With HSE06, we obtain for a vacancy–H defect pair (V(Si)–Hᵢ) in 4H-SiC (4H polytype, charge -2, spin 1/2, on the quasi-cubic site of Si, about C1 symmetry, nucleus: C with 4 Si at 1.88 to 1.90 Å, 2.91 Å from the atom with the most spin) a ¹³C hyperfine tensor eigenvalue with the smallest absolute value of 14.6 MHz, a principal ¹³C hyperfine coupling constant of intermediate magnitude of 14.8 MHz, a principal ¹³C hyperfine coupling constant of largest magnitude of 27.3 MHz and a core spin-polarisation contribution to the ¹³C Fermi contact term of -4.07 MHz.

Calculations on a vacancy–H defect pair (V(C)–Hᵢ) in diamond (C) (charge -1, spin 1, about C3v symmetry, nucleus: C with 3 C at 1.49 to 1.50 Å, with the most spin, mean of 3 alike) with HSE06 yield a ¹³C hyperfine tensor eigenvalue with the smallest absolute value of 88.0 MHz, a principal ¹³C hyperfine coupling constant of intermediate magnitude of 88.2 MHz, a principal ¹³C hyperfine coupling constant of largest magnitude of 171 MHz and a core spin-polarisation contribution to the ¹³C Fermi contact term of -31.0 MHz.